1. In3Al3Sb2As4 [P3m1]: HSE06 length of lattice vector a 4.285 Å, lattice parameter c 20.95 Å, crystallographic density Dx 4.828 g/cm3, nearest-neighbor distance averaged over all atoms 2.570 Å, shortest Al–neighbor distance in the first coordination shell 2.452 Å, longest center-to-vertex distance in the Al coordination polyhedron 2.664 Å
2. ordered BeSe0.25Te0.75 [P-4m2], 6 GPa: PBEsol theoretical energy gap 1.52 eV
3. Cs2SrCl4 [I4/mmm]: r2SCAN directional harmonic mean hole mass ⟨1/mh*⟩⁻¹ 3.374 m₀
4. Cs2AgBiCl6 double perovskite, -2.4% biaxial strain parallel to (001), zero out-of-plane strain: PBEsol static relative permittivity 11.9
5. TaW3Ru2 [Cmmm]: r2SCAN N(E) within ~0.2 eV of EF 0.973 states/eV per atom, orientationally averaged unscreened plasma frequency 5.888 eV, orientationally averaged ρλ figure of merit 7.346 10⁻¹⁶ Ω m²
6. Ni2PdSi2 [P4/mbm]: SevenNet-0 (machine-learned potential) elastic constant C44 43.01 GPa, VRH Poisson's ratio 0.388, polycrystalline longitudinal sound velocity 5.636 km/s, vt (polycrystal) 2.414 km/s, θD from elastic constants 352.2 K
7. Sr2Ca4TeSe5 [C2]: r2SCAN V/N 28.8 A^3/atom
8. Y3Ga5O4 [C2]: r2SCAN lowest zone-center optical phonon frequency (negative if imaginary) -172.9 1/cm
9. NaTlS2 [P-6m2]: HSE06 theoretical smallest direct gap 0.858 eV
10. ZrAuSn2 [P4/mmm]: TM formation energy per atom -0.47 eV per atom
11. ZnGe [Cm]: r2SCAN crystallographic density Dx 5.848 g/cm3, nearest-neighbor distance averaged over all atoms 2.488 Å, length of lattice vector a 8.268 Å, lattice constant b 2.695 Å, lattice parameter c 8.137 Å, conventional unit cell angle β 120.1 deg
12. SrAlB2O6 [R-3]: r2SCAN lowest zone-center optical phonon frequency (negative if imaginary) 100.2 1/cm
13. ordered In0.4Al0.6P [R3m]: PET-OMat-S (machine-learned potential) bulk elastic modulus 72 GPa
14. Nb2MoPd [P4/mmm]: HSE06 theoretical energy gap 0.00 eV
15. Sr2Ag2AsPO8 [Amm2]: r2SCAN static relative permittivity 10.3
16. Rb2Li2PtO4 [C2/m], on the lattice of K2Li2PtO4: PBEsol theoretical energy gap 1.17 eV
17. AlVO4 [F-43m], +2% biaxial strain in the (001) plane, other dimensions held: BLYP+U (remark: without LO-TO splitting) top zone-centre optical mode 944 1/cm
18. MgMnNi4Au2N2 [I4/mmm]: WC (remark: not the ground state) N(E) within ~0.4 eV of EF 0.612 states/eV per atom, degree of spin polarisation around EF -10.06 %, largest atomic spin magnetic moment 3.051 Bohr magnetons
19. TiSiO4 [I-4], +3% biaxial strain parallel to (001), zero out-of-plane strain: PBEsol (remark: doubtful) shortest O–neighbor distance in the first coordination shell 1.653 Å
20. Fe9Ge [C2/m]: PBEsol magnetization M 1.91 μ_B/atom
21. BeHg2ZnTe4 [R3m]: r2SCAN crystallographic density Dx 6.726 g/cm3, nearest-neighbor distance averaged over all atoms 2.640 Å, length of lattice vector a 4.395 Å, lattice parameter c 43.66 Å, Be-site bond length averaged over the 4 nearest neighbours 2.581 Å
22. SrMgAg5 [I-4m2]: PET-OMAD-S (machine-learned potential) isotropic shear modulus μ (Hill approximation) 27.64 GPa, Hill Young's modulus EH 72.90 GPa, elastic constant C11 106.2 GPa, elastic constant C12 57.46 GPa, elastic constant C13 38.89 GPa, elastic constant C33 120.3 GPa
23. AgCu2Sn4 [R-3m]: rVV10 theoretical energy gap 0.00 eV
24. K2RuO2Cl4 [I4/mmm]: PBEsol formation energy per atom -1.27 eV per atom